## CsUO2(SeO3)Cl [P21/c], (001) surface, ending in O over Cs, from the bulk band edges
r2SCAN meta-GGA results
electron affinity: 4.22 eV

## kyanite (Al2SiO5), V_Al, site 2i at 0.04 0.32 0.3
r2SCAN with HSE06 band edges results
remark: further charges may be stable
emission width at 300 K (electron capture at charge -2): 0.84 eV

## 4H-SiC [P63mc], Si vacancy
r2SCAN meta-GGA results
remark: v_Si(+1) can rearrange into a lower defect; v_Si can rearrange into a lower defect; at or just beyond a band edge in HSE06
transition level above valence band (+1/0): -0.17 eV

## ZnCaO2 [Pna21, orthorhombic], Ca_i, in the growth that favours it most
r2SCAN with HSE06 band edges results
remark: further charges may be stable
formation energy with Fermi level at valence band top (charge +2): -2.23 eV

## TaLi3O4 [Pmn21, orthorhombic], (230) face, terminated by LiO (out of TaLi3O4) over Li2TaO3 (out of TaLi3O4) and TaLi3O4
r2SCAN meta-GGA results
surface energy: 0.57 J/m²

## BiBaO2Cl [Cmcm, orthorhombic], (101) face, terminated by 0.5 Cl (out of BaBiCl) over O, BaBiCl0.5 (out of BaBiCl) and O
r2SCAN meta-GGA results
outer atoms move out from slab middle (Cl): -0.39 Å

## orthorhombic perovskite SnSrO3 [Pnma, orthorhombic], Sr_i, in the growth that favours it most
r2SCAN with HSE06 band edges results
remark: further charges may be stable
formation energy with Fermi level in mid gap: 3.59 eV

## YBS3O12 [C2/c, monoclinic], N_O, site 8f at 0.03 0.25 0.88
HSE06 hybrid DFT results
transition level above valence band (+2/+1): 0.52 eV
transition level below conduction band (+2/+1): 7.05 eV
transition level above valence band (+1/0): 1.49 eV
transition level below conduction band (+1/0): 6.07 eV
transition level above valence band (0/-1): 2.88 eV
transition level below conduction band (0/-1): 4.69 eV

## InGaZnO4 [P2/m], Al on Zn's site next to N on O's site, an ordered alloy
PBE0 results
binding energy (positive if they attract) (Al_Zn(+1) + N_O(0) → Al_Zn–N_O(+1)): -0.02 eV
binding energy (positive if they attract) (Al_Zn(+1) + N_O(-1) → Al_Zn–N_O(0)): 0.77 eV

## Pd3V2 [I4/mmm, tetragonal], (103) face, terminated by a half layer of Pd over V, Pd and Pd
r2SCAN meta-GGA results
work function: 4.31 eV

## In2Se3 [Cc, monoclinic], Se_In, site 4a at 0.03 0.26 0.5, in the growth that favours it most
r2SCAN+rVV10 with HSE06 band edges results
remark: further charges may be stable
formation energy with Fermi level in mid gap: 1.14 eV

## CuLa3GeSe7 [P63, hexagonal], La_Cu, in the growth that favours it most
r2SCAN+rVV10 with HSE06 band edges results
remark: further charges may be stable
formation energy with Fermi level in mid gap: 2.39 eV

## Al2Si2O5(OH)4 [P1]
r2SCAN+rVV10 results
layer thickness between outermost nuclei: 5.25 Å
layer spacing in the crystal: 7.06 Å
shortest contact between layers: 1.99 Å

## rock-salt PbSe [Fm-3m, cubic], V_Pb, in the growth that favours it most
r2SCAN+rVV10 with HSE06 band edges results
formation energy with Fermi level at valence band top (charge 0): 0.62 eV
formation energy with Fermi level at valence band top (charge -1): 0.62 eV
formation energy with Fermi level at valence band top (charge -2): 0.62 eV

## PdNF [P-1, triclinic], (110) face, terminated by PdNF over PdNF
r2SCAN+rVV10 results
surface energy: 0.30 J/m²

## WZnO4 [P21/c, monoclinic], (001) face, terminated by O over O and ZnW, from the bulk band edges
HSE06 hybrid DFT results
ionization potential: 8.22 eV

## Bi2Sr2O5 [P21/m, monoclinic], Sr_i, in the growth that favours it most
r2SCAN with HSE06 band edges results
remark: further charges may be stable
formation energy with Fermi level in mid gap: 2.05 eV

## CrS2 [R3m, rhombohedral], (0001) face, terminated by S over Cr, from the bulk band edges
HSE06 hybrid DFT results
electron affinity: 5.84 eV

## NbVCSe2 [P3m1]
r2SCAN+rVV10 results
theoretical layer band gap: 0.00 eV

## SnIn2ZnSb4 [I-42m, tetragonal], (001) face, terminated by a half layer of Sb over 2 In, from the bulk band edges
HSE06 hybrid DFT results
electron affinity: 4.31 eV

## AlN, Ca_Al–Si_Al complex
HSE06 hybrid DFT results
binding energy (positive if they attract) (Fermi level at the valence band's top): -0.08 eV
binding energy (positive if they attract) (Fermi level at mid-gap): 0.69 eV
binding energy (positive if they attract) (Fermi level at the conduction band's bottom): 0.57 eV
binding energy (positive if they attract) (between neutral defects): 5.26 eV

## Au2ThGe2 [I4/mmm, tetragonal], (101) face, terminated by Au over Ge and, on the other side, terminated by Th over Au
r2SCAN meta-GGA results
mean surface energy: 0.86 J/m²
mean tensile surface stress averaged over directions: 0.8 N/m

## Ca3La2Si4 [P21/c], (11-1) surface, ending in half a plane of Ca over La, from the bulk band edges
HSE06 hybrid DFT results
ionization potential: 2.27 eV

## InAuLa [P-62m, hexagonal], (11-21) face, terminated by AuIn over La
r2SCAN meta-GGA results
work function: 3.79 eV

## Lu2CaO4 [Pnma, orthorhombic], Zr_Lu, site 4c at 0.08 0.25 0.89, in the growth that favours it most
r2SCAN with HSE06 band edges results
remark: further charges may be stable
formation energy with Fermi level in mid gap: -1.57 eV

## gamma-InSe [R3m, rhombohedral], F_Se, site 3a at 0 0 0.28
HSE06 hybrid DFT results
transition level above valence band (+1/0): 0.92 eV
transition level below conduction band (+1/0): 0.23 eV
transition level above valence band (0/-1): 0.93 eV
transition level below conduction band (0/-1): 0.22 eV

## AuK5P2 [P63/mmc, hexagonal], V_Au, in the growth that favours it most
r2SCAN+rVV10 with HSE06 band edges results
formation energy with Fermi level at valence band top (charge +3): 1.03 eV
formation energy with Fermi level at valence band top (charge +2): 0.67 eV
formation energy with Fermi level at valence band top (charge +1): 0.65 eV
formation energy with Fermi level at valence band top (charge 0): 0.90 eV
formation energy with Fermi level at valence band top (charge -1): 1.53 eV

## Sc2Ge0.2Si1.8O7 [C2/m, monoclinic], configurationally random alloy
HSE06 hybrid DFT results
theoretical band gap: 6.40 eV

## AgInTe2 [I-42d], Te on In's site, in the growth that favours it most
r2SCAN+rVV10 with HSE06 band edges results
formation energy with Fermi level in mid gap: 1.42 eV

## SrLaGaO4 [I4mm]
r2SCAN with HSE06 band edges results
p type limit above valence band: 1.73 eV
n type limit below conduction band: 1.46 eV

## ZrHfO4, H interstitial migration, ordered ferroelectric, 1- charge state
r2SCAN meta-GGA results
remark: this method missed its lab check
migration barrier (along [0 0 1]): 0.74 eV

## ZnCdTe2 [I-42d, tetragonal], (101) face, terminated by a half layer of Te over Zn, from the bulk band edges
HSE06 hybrid DFT results
electron affinity: 4.26 eV